Computed values

Compound	Symmetry	Case	Theory	Remark	Surface energy [J/m2]
MnRhCoZn(110) slab	No. 216	slab thickness = 8.2 Å	r2SCAN meta-GGA	doubtful	1.68
ThPtIn(10-10) slab	No. 189	slab thickness = 6.5 Å	r2SCAN+SOC	doubtful: it includes the strain energy of another functional's geometry	1.55
Rh₂In₂Sn(10-10) slab	No. 164	slab thickness = 7.7 Å	DFT (PBEsol)	-	1.46
LaGa4Al	Cmcm	(110) surface, 4.3 Å film	SG4	doubtful: it includes the strain energy of another functional's geometry	0.96
Au₃Sn₂Bi(010) slab	No. 11	slab thickness = 6.3 Å	HSE06 hybrid DFT	doubtful: it includes the strain energy of another functional's geometry	0.55
HfAg₃(100) slab	No. 129	slab thickness = 6.4 Å	r2SCAN meta-GGA	-	1.45
TiNi₄(110) slab	No. 87	slab thickness = 15.9 Å	WC	doubtful: it includes the strain energy of another functional's geometry	2.71
Co2V2O7	C2/m	(010) surface, 8.5 Å film	r2SCAN+rVV10	doubtful: it includes the strain energy of another functional's geometry	0.75
Y₃CuO(100) slab	No. 63	slab thickness = 5.3 Å	HSE06 hybrid DFT	doubtful: it includes the strain energy of another functional's geometry	1.18
Pd2AgSb	Fm-3m	(110) surface, 6.8 Å film	r2SCAN meta-GGA	-	0.88
Rb2LiAs	Cmcm	(010) surface, 20.5 Å film	r2SCAN meta-GGA	doubtful: it includes the strain energy of another functional's geometry	0.59
Ta₈Ru(110) slab	No. 139	slab thickness = 20.7 Å	r2SCAN+SOC	doubtful: it includes the strain energy of another functional's geometry	2.76
Pt₃Au(110) slab	No. 47	slab thickness = 4.6 Å	WC	doubtful: it includes the strain energy of another functional's geometry	1.66
SrLa₄Ag₅(110) slab	No. 123	slab thickness = 5.3 Å	HISS	doubtful: it includes the strain energy of another functional's geometry	0.75
Ta₂Fe₃Ga(10-10) slab	No. 194	slab thickness = 8.3 Å	r2SCAN meta-GGA	-	2.98
CdZn₄S₂Te₃(11-20) slab	No. 160	slab thickness = 4.2 Å	DFT-LDA	doubtful: it includes the strain energy of another functional's geometry	0.34
Y2PdCuAl4	Amm2	(010) surface, 10.6 Å film	PET-OMAD-S (machine-learned potential)	-	1.46
Ru₃Rh₃Co(11-20) slab	No. 160	slab thickness = 6.6 Å	SOGGA	doubtful: it includes the strain energy of another functional's geometry	3.14
FeCo₂Ni(11-20) slab	No. 160	slab thickness = 7.4 Å	r2SCAN meta-GGA	-	2.50
Nb₃N(100) slab	No. 62	slab thickness = 5.5 Å	r2SCAN meta-GGA	-	2.32
Mg₄La₂PtAg(010) slab	No. 38	slab thickness = 6.6 Å	r2SCAN meta-GGA	-	0.97
RuAl₂(001) slab	No. 139	slab thickness = 8.4 Å	revTPSS	-	1.94
InBr₂ (indium dibromide)	No. 52	(001) surface plane, slab thickness = 10.3 Å	PET-MAD-S 1.6 (machine-learned potential)	-	0.06
BaRuP(101) slab	No. 129	slab thickness = 7.4 Å	HSE06 hybrid DFT	doubtful: it includes the strain energy of another functional's geometry	0.95
CoAgCu₂(11-20) slab	No. 160	slab thickness = 5.2 Å	HSE06 hybrid DFT	doubtful: it includes the strain energy of another functional's geometry	1.10
SrZn2F6	P-31m	(11-20) surface, 5.3 Å film	HSE06 hybrid DFT	-	0.44
LiYbCu₂P₂(10-10) slab	No. 164	slab thickness = 3.4 Å	SevenNet-0 (machine-learned potential)	-	1.31
Pd₈As₂P(100) slab	No. 12	slab thickness = 6.7 Å	r2SCAN meta-GGA	-	1.18
Zn2ZrF8	C2/m	(001) surface, 12.8 Å film	PET-MAD-S 1.6 (machine-learned potential)	-	0.18
HfMoN₂(100) slab	No. 62	slab thickness = 5.4 Å	HSE12s	doubtful: it includes the strain energy of another functional's geometry	3.04
Co5Al	P-62m	(10-10) surface, 11.2 Å film	SevenNet-0 (machine-learned potential)	-	2.23
Y₃PtZn₃Si₂(10-10) slab	No. 189	slab thickness = 11.7 Å	r2SCAN meta-GGA	-	1.45